| Compound | Space group | Case | Theory | Remark | Formation energy E_f [eV] |
|---|---|---|---|---|---|
| monoclinic tungsten molybdenum oxide W3MoO8 | Cm, #8 | neutral missing W atom (V(W)) (site 3 of 3), pure-element reservoirs, 36-atom supercell | AM05 | doubtful: it includes the strain energy of another functional's geometry | 0.56 |
| tetragonal Hf-Ta-Ru compound Hf3TaRu2 | P4/mmm, #123 | neutral missing Ta atom (V(Ta)), pure-element reservoirs, 24-atom supercell | HSE06 | doubtful: it includes the strain energy of another functional's geometry | 2.07 |
| MgMoPt6 | P4/mmm | neutral Pt vacancy (next to 4 Mo and 8 Pt), 32-atom cell, from the pure elements | PBEsol | - | 1.83 |
| trigonal Ti3SiCN | P-3m1, #164 | neutral missing C atom (V(C)), pure-element reservoirs, 48-atom supercell | PBEsol | - | 2.27 |
| NbMo7 | R-3m | neutral B interstitial, 32-atom cell, Nb-rich | HSE06 | doubtful: it includes the strain energy of another functional's geometry | 1.40 |
| hexagonal gold gallium antimonide Au2Ga2Sb | P63/mmc, #194 | neutral Sb on the Au site (Sb(Au)), pure-element reservoirs, 30-atom supercell | r2SCAN+SOC | - | 0.96 |
| Zr2SnSiTe2 | P-4m2 | neutral Te vacancy, 24-atom cell, from the pure elements | HSE06 | doubtful: it includes the strain energy of another functional's geometry | 3.33 |
| InGa3Sb4 | Pm | neutral Sb-on-In antisite, 32-atom cell, from the pure elements | PET-MAD-S 1.6+D3(BJ) (machine-learned potential) | - | 1.50 |
| hexagonal hafnium zirconium nitride HfZr2N3 | P-6m2, #187 | neutral missing Zr atom (V(Zr)) (site 2 of 3), pure-element reservoirs, 48-atom supercell | HSE06 | doubtful: it includes the strain energy of another functional's geometry | 4.55 |
| orthorhombic W-Mo compound WMo11 | Immm, #71 | neutral missing Mo atom (V(Mo)) (site 2 of 5), 24-atom host supercell, W-rich regime | r²SCAN | - | 3.39 |
| tetragonal rhodium indium silicide Rh2InSi | P4/mmm, #123 | neutral Si on the In site (Si(In)), pure-element reservoirs, 32-atom supercell | PBEsol | - | 0.67 |
| rhombohedral Pb3SnSe2Te2 | R3m, #160 | neutral missing Te atom (V(Te)) (next to 6 Pb), pure-element reservoirs, 32-atom supercell | PBEsol | - | 2.01 |
| orthorhombic scandium indium zinc selenide ScInZnSe3 | Cmcm, #63 | neutral missing In atom (V(In)), pure-element reservoirs, 36-atom supercell | LDA | - | 0.76 |
| trigonal W2SSeTe2 | P3m1, #156 | neutral missing W atom (V(W)) (next to 3 S and 3 Te), pure-element reservoirs, 24-atom supercell | HSE06 | doubtful: it includes the strain energy of another functional's geometry | 3.69 |
| trigonal Ge5Si5C2 | P3m1, #156 | neutral missing Si atom (V(Si)) (next to 4 Si), pure-element reservoirs, 36-atom supercell | MS-B86bl | doubtful: it includes the strain energy of another functional's geometry | 2.66 |
| orthorhombic tungsten molybdenum carbide WMo3C4 | Pmn21, #31 | neutral missing Mo atom (V(Mo)) (site 3 of 3), pure-element reservoirs, 32-atom supercell | r²SCAN | - | 5.94 |
| tetragonal Ti2MnPt2CuAl2 | P-4m2, #115 | neutral missing Cu atom (V(Cu)), pure-element reservoirs, 32-atom supercell | r²SCAN | - | -0.06 |
| Sr3Sn4Sb | I4/mcm | neutral Sr vacancy (11-fold site), 32-atom cell, from the pure elements | HSE06 | doubtful: it includes the strain energy of another functional's geometry | 3.15 |
| trigonal Al6P3AsSb2 | P3m1, #156 | neutral Sb on the As site (Sb(As)), pure-element reservoirs, 48-atom supercell | HSE06 | - | 0.95 |
| rhombohedral yttrium copper selenide Y2CuSe | R-3m, #166 | neutral Cu on the Y site (Cu(Y)), pure-element reservoirs, 28-atom supercell | r2SCAN+SOC | - | 2.30 |
| monoclinic hafnium niobium aluminum carbide Hf4Nb2Al3C3 | C2/c, #15 | neutral interstitial Al (Al(i)), pure-element reservoirs, 24-atom supercell | OFR2 | doubtful: it includes the strain energy of another functional's geometry | 0.90 |
| Ti3NbC2N2 | Cmmm | neutral Ti vacancy (next to 2 C and 4 N), 32-atom cell, from the pure elements | r2SCAN+SOC | doubtful: it includes the strain energy of another functional's geometry | 4.03 |
| monoclinic In3N2P | Cc, #9 | neutral O at an interstitial site (O(i)), pure-element reservoirs, 36-atom supercell | r2SCAN+D3(BJ) | - | -1.11 |
| cubic Ru-Ir compound RuIr3 | Pm-3m, #221 | neutral Ir on the Ru site (Ir(Ru)), 32-atom host supercell, Ru-rich regime | r²SCAN | doubtful | 0.25 |
| TeBr4 | C2/c | neutral He interstitial, 30-atom cell, Te-rich | PET-OMat-S+D3(BJ) (machine-learned potential) | - | 0.38 |
| tetragonal Sr-Mg-Pt-In compound SrMg2PtIn | I4mm, #107 | neutral In on the Pt site (In(Pt)), pure-element reservoirs, 25-atom supercell | PBEsol | - | 1.26 |
| rhombohedral sodium calcium tin bromide Na2CaSnBr6 | R3, #146 | neutral H at an interstitial site (H(i)), pure-element reservoirs, 30-atom supercell | PBEsol | - | 1.88 |
| tetragonal Sc-Ti-Ir compound Sc3TiIr4 | P4/mmm, #123 | neutral missing Ir atom (V(Ir)) (next to 6 Ir, 4 Sc and 4 Ti), pure-element reservoirs, 32-atom supercell | r2SCAN+SOC | - | 2.10 |
| monoclinic Y4GaAsS2 | P2/m, #10 | neutral missing As atom (V(As)), pure-element reservoirs, 32-atom supercell | r2SCAN+D3(BJ) | - | 3.97 |
| tetragonal indium selenide In2Se5 | I4/m, #87 | neutral missing In atom (V(In)), 28-atom host supercell, In-rich regime | PBEsol+D3(BJ) | doubtful: it includes the strain energy of another functional's geometry | 4.15 |
| UOTe | P4/nmm | neutral U vacancy, 24-atom cell, from the pure elements | SevenNet-l3i5 (machine-learned potential) | - | 3.04 |
| Sr2RhPt3Si4 | P-4m2 | neutral Pt interstitial, 30-atom cell, from the pure elements | PET-OMat-S (machine-learned potential) | - | 1.50 |